r2SCAN predicts that a (100) slab of LaSrSi$_{4}$ in I-4m2 (6.6 Å thick film) has an E$_{vac}$ − E$_{F}$ of 3.42 eV.
HISS gives a (001) slab of Zn$_{5}$Au$_{6}$Mg in Immm (13.1 Å thick film) an E$_{vac}$ − E$_{F}$ of 4.86 eV.
OFR2 predicts that a (10-11) slab of Sn$_{5}$Pt$_{2}$ in R-3m (11.7 Å thick film) has an E$_{vac}$ − E$_{F}$ of 4.17 eV.
HSE06 predicts that a (11-20) thin film of MoScC$_{2}$ (~8 Å thick, indexed on the ordered crystal's axes) has an E$_{vac}$ − E$_{F}$ of 3.59 eV.
AM05 predicts that a (101) slab of RuCaP in P4/nmm (10.4 Å thick film) (remark: doubtful: the cells may differ in a second way, such as a distortion that only some of them made, so their differences needn't come from the stated change) has an E$_{vac}$ − E$_{F}$ of 2.53 eV.
r2SCAN predicts that a (100) slab of SnCuPt$_{4}$ in C2/m (6.6 Å thick film) has an E$_{vac}$ − E$_{F}$ of 5.12 eV.
mBEEF gives a (10-10) slab of Sn$_{3}$IrLa$_{3}$Ge$_{2}$ in P-62m (6.6 Å thick film) an E$_{vac}$ − E$_{F}$ of 2.69 eV.
SCAN+rVV10 gives a (110) thin film of PdCoTiZr (≈8-Å-thick layer with the outermost Co substituted by Ir, indices in the ordered crystal's lattice basis) an E$_{vac}$ − E$_{F}$ of 4.17 eV.
HSE12 gives a (110) slab of RhMo$_{2}$V$_{3}$ in P4/mmm (4.3 Å thick film) (remark: doubtful) an E$_{vac}$ − E$_{F}$ of 4.46 eV.
HSE06+D3(BJ) gives a nanosheet of TaSnTiS$_{6}$ in Cm (1 ML) (remark: doubtful) an E$_{vac}$ − E$_{F}$ of 5.60 eV.
r2SCAN predicts that a (10-10) film of Ca3MnGa3Ge2 (about 12 Å thick (on the ordered crystal's own axes), with Sr for the outermost Ca) has an E$_{vac}$ − E$_{F}$ of 2.31 eV.
TASK predicts that a (11-20) slab of RhKF$_{6}$ in R-3m (7.5 Å thick film) has an E$_{vac}$ − E$_{F}$ of 7.91 eV.